Calculated properties

According to an independent-particle absorption spectrum (r2SCAN, shifted to HSE06's gap), SrCu₂O₂ (space group I4₁/amd) (gap: HSE06, wavelength: 589, thickness: 500) has an Abbe no. of 11.9.